Simulation summary

Calculations on the (103) face of tetragonal EuGe2Ru2 (I4/mmm, tetragonal) (outermost layer Ru, subsurface Ge) with r²SCAN yield a workfunction of 4.06 eV. With r²SCAN, we obtain for the (100) face of cubic Mn2Se4Zn (Fd-3m, cubic) (outermost layer Zn, subsurface 2 Se) a workfunction of 5.45 eV. Calculations on the (10-11) face of trigonal Al8La3Y (P3m1, trigonal) (outermost layer 2 Al, subsurface Al, 2 Al, La and YAl) with r²SCAN yield a workfunction of 4.16 eV. Calculations on the (110) surface of Ni3Bi2S2 (C2/m) (ending in S over NiBi2 and 2 Ni) with r²SCAN yield a workfunction of 4.36 eV. With r²SCAN, we obtain for the (100) face of cubic B12Y (Fm-3m, cubic) (outermost layer YB4, subsurface 4 B) a workfunction of 3.51 eV. Measurements on B12Y (Fm-3m) find a work function of 4.59 eV (298 K). With r2SCAN+rVV10, we obtain for the (001) face of orthorhombic AlCY (Cmcm, orthorhombic) (outermost layer AlCY, subsurface AlCY) a workfunction of 3.59 eV. Calculations on the (100) face of monoclinic Ag2Ba5 (C2/c, monoclinic) (outermost layer Ba, subsurface Ag) with r²SCAN yield a workfunction of 2.36 eV. With r²SCAN, we obtain for the (10-10) face of hexagonal HoInIr (P-62m, hexagonal) (outermost layer Ho, subsurface Ir) a workfunction of 3.33 eV. Calculations on the (001) surface of B4C (Cm) (ending in 2 B over 2 B, 2 B and B) with r²SCAN yield a workfunction of 5.73 eV. With r²SCAN, we obtain for the (011) surface of ScTi4N5 (Immm) (ending in Sc over N) a workfunction of 2.89 eV. Calculations on the (0001) face of hexagonal CaPt5 (P6/mmm, hexagonal) (outermost layer CaPt2, subsurface 3 Pt) with r²SCAN yield a workfunction of 4.63 eV. With r²SCAN, we obtain for the (101) face of orthorhombic Ga3PtY4 (Imm2, orthorhombic) (outermost layer Y, subsurface Ga, Y and Pt) a workfunction of 2.89 eV. Calculations on the (110) face of orthorhombic Co3Ga2Ge (Cmmm, orthorhombic) (outermost layer half a plane of Ge, subsurface Co) with r²SCAN yield a workfunction of 4.58 eV. Calculations on the (311) surface of GaCr4S8 (F-43m) (ending in S (out of 3 S) over S, Ga and 2 Cr) with r²SCAN yield a workfunction of 5.82 eV. Calculations on the (001) face of orthorhombic BaZn5 (Cmcm, orthorhombic) (outermost layer half a plane of Zn, subsurface BaZn3) with r²SCAN yield a workfunction of 3.31 eV. With r²SCAN, we obtain for the (310) surface of DyNi2B2 (C2/c) (ending in NiB2 over Dy) a workfunction of 3.99 eV.